Calculated properties

hybrid DFT (HSE06) predicts that a (100) film of Ga2Pt2Ca (about 8 Å thick (on the ordered crystal's own axes), with Ba for the outermost Ca) has a work function of 3.32 eV. hybrid DFT (HSE06) gives a (100) slab of RhCaGeSi2 [#107] (4.2 Å film) a work function of 4.34 eV. TM predicts that a (001) slab of Pt2Fe3 [#139] (9.2 Å film) has a work function of 4.46 eV. SCAN+rVV10 predicts that a (0001) slab of Sn4AuCo2 [#166] (9.0 Å film) has a work function of 4.34 eV. DFT (r2SCAN) predicts that a (0001) slab of AlFe2 [#164] (5.1 Å film) has a work function of 4.37 eV. rMS-RPBEl gives a (0001) slab of Al3Ir [#194] (3.9 Å film) a work function of 3.49 eV. hybrid DFT (HSE06) gives a (110) slab of Bi3Sn2Au4 [#12] (7.9 Å film) a work function of 4.34 eV. DFT (PBEsol) gives the (11-20) surface of CuSnSb [P3m1] (10.1 Å film) a work function of 4.44 eV. optB88-vdW predicts that a sheet of BiHfTe [#166] (4 layers) has a work function of 4.85 eV. DFT (PBEsol) predicts that a (10-10) film of AlZr6As2 (about 13 Å thick (on the ordered crystal's own axes), with Hf for the outermost Zr) has a work function of 3.68 eV. DFT-LDA predicts that a (11-20) slab of YCaSeS [#160] (5.9 Å film) has a work function of 2.91 eV. DFT (PBEsol) gives a (100) slab of GaRhV2 [#139] (4.1 Å film) a work function of 4.59 eV. DFT (PBEsol) predicts that a (100) slab of Ge9C [#44] (7.7 Å film) has a work function of 4.52 eV. HISS gives a (110) slab of PdTa [#123] (7.9 Å film) a work function of 4.20 eV. DFT (PBEsol) predicts that a substitutional bismuth impurity at the tellurium site (site 1 of 3) in a sheet of V2Te3 (5.56% Bi) has a work function of 4.55 eV. DFT-LDA gives a sheet of VSnS4 [P2/c] (2 layers) a work function of 6.10 eV.